Simulation summary

Co_Sc at the Al3Sc(111)//Ti(0001) CSL interface, lowest-energy site, 1 solute per 0.87 nm², 1:4 coincidence of surface cells, 0° rotation, Ti strained -1.6% and -1.6% / DFT-r2SCAN (remark: an idealized interface, with no sites tried inside the Ti) / r_min(Co–Al) measured from the solute: 2.51 angstrom / r_min(Co–Ti) measured from the solute: 3.19 angstrom / on-site moment of the Co solute by Hirshfeld population analysis: 1.19 μB / cobalt solute atomic volume from Voronoi analysis: 15.4 Å³